Simulation summary

SrCdF4 [R-3m, No. 166]
functional: HSE06@PBE
theoretical largest spacing between adjacent energy levels near the Fermi level: 6.274 eV
theoretical occupied-unoccupied gap: 6.274 eV